First-principles data

| Compound | Method | Shortest distance across the interface [Å] | Interface dipole barrier [eV] |
|---|---|---|---|
| cubic Al (111) on tetragonal CaZnF<sub>4</sub> (112) | r2SCAN+rVV10 | 1.82 | 0.335 |
| tetragonal Mo<sub>2</sub>N (001) on hexagonal CdS (10-10) | r2SCAN+rVV10 | 2.57 | -0.697 |
| cubic VRh<sub>3</sub> (100) on tetragonal NdSF (001) | r2SCAN+rVV10 | 2.38 | 0.207 |
| P-6m2 WC(10-11) on P-3m1 Ge2Sb2Te5(0001) | r2SCAN+rVV10 | 2.75 | 0.0133 |
| monoclinic Cu<sub>6</sub>Sn<sub>5</sub> (001) on cubic SrO (100) | r2SCAN+rVV10 | 1.95 | 2.56 |
| cubic Ta (110) on cubic BAs (110) | r2SCAN+rVV10 | 2.36 | 0.216 |
| tetragonal MoO<sub>2</sub> (101) on hexagonal InGaO<sub>3</sub> (0001) | r2SCAN+rVV10 | 1.80 | -0.572 |
| cubic Ag (110) on rhombohedral CaCN<sub>2</sub> (11-20), coincidence cell 3 | r2SCAN+rVV10 | 2.40 | 1.27 |
| hexagonal ThIr<sub>5</sub> (11-21) on orthorhombic Na<sub>2</sub>PtO<sub>2</sub> (011) | r2SCAN+rVV10 | 2.39 | 2.66 |
| cubic Ag (111) on tetragonal Ba<sub>2</sub>ZnN<sub>2</sub> (110), coincidence cell 4 | r2SCAN+rVV10 | 2.54 | 2.16 |
| cubic RhSi (100) on cubic AlSb (110) | r2SCAN+rVV10 | 2.40 | -0.0585 |
| cubic Ag (110) on tetragonal Cu<sub>2</sub>S (101) | r2SCAN+rVV10 | 2.47 | -0.534 |